DFT results

| crystal | symmetry | case | functional | remark | result |
|---|---|---|---|---|---|
| hexagonal Ag₄Zn₃ | P6/mmm, hexagonal | Au_Ag (14-fold site), 6.25% Au | DFT-r2SCAN | doubtful: the cells may differ in a second way, such as a distortion that only some of them made, so their differences needn't come from the stated change | unit-cell edge length a 4.924 Å; c 5.424 Å; average bond length at the dopant site (14 nearest neighbors) 2.940 Å; ΔV_atom/V_atom 0.821 % |
| cubic ZrBi | P2₁3, cubic | Bi_Zr×, 32-atom cell, Zr-rich | DFT-HSE06 | doubtful: it includes the strain energy of another functional's geometry | formation energy E_f 3.5 eV |
| triclinic Ca₂Co₄Ga₅Ge | P1, triclinic | far pair | PET-MAD-S 1.6 (machine-learned potential) | - | pair association energy (negative favors association) -0.186 eV |
| tetragonal Cu₈As | I4/mmm, tetragonal | - | DFT-r2SCAN | - | average volume per atom 12 Å3/atom |